Sn3F8 [P2_1/c], S-for-F substitution, 4e Wyckoff site, (x, y, z) = (0.31, 0.04, 0.14) by r2SCAN+rVV10 with HSE06 band edges => zero phonon line (electron capture at charge 0) 2.82 eV, relaxation energy (electron capture at charge 0) 1.23 eV, mean phonon energy (electron capture at charge 0) 44 meV, lower bound on the Huang Rhys factor (electron capture at charge 0) 28.1, classical barrier to nonradiative capture (electron capture at charge 0) 0.51 eV, emission peak if radiative (electron capture at charge 0) 1.59 eV
SrSF [Cmce], interstitial H by r2SCAN with HSE06 band edges => zero phonon line (electron capture at charge 0) 2.03 eV, relaxation energy (electron capture at charge 0) 0.55 eV, mean phonon energy (electron capture at charge 0) 33 meV, lower bound on the Huang Rhys factor (electron capture at charge 0) 16.5, classical barrier to nonradiative capture (electron capture at charge 0) 0.98 eV, emission peak if radiative (electron capture at charge 0) 1.48 eV
ScSr3P3 [P2_1/c], P self-interstitial by r2SCAN+rVV10 with HSE06 band edges (remark: further charges may be stable) => zero phonon line (electron capture at charge +3) 1.93 eV, relaxation energy (electron capture at charge +3) 0.65 eV, mean phonon energy (electron capture at charge +3) 25 meV, lower bound on the Huang Rhys factor (electron capture at charge +3) 25.9, classical barrier to nonradiative capture (electron capture at charge +3) 0.63 eV, emission peak if radiative (electron capture at charge +3) 1.28 eV
geikielite (TiMgO3) [R-3], Al-for-Mg substitution by r2SCAN with HSE06 band edges (remark: further charges may be stable) => zero phonon line (hole capture at charge 0) 4.34 eV, relaxation energy (hole capture at charge 0) 0.90 eV, mean phonon energy (hole capture at charge 0) 71 meV, lower bound on the Huang Rhys factor (hole capture at charge 0) 12.6, classical barrier to nonradiative capture (hole capture at charge 0) 3.29 eV, emission peak if radiative (hole capture at charge 0) 3.44 eV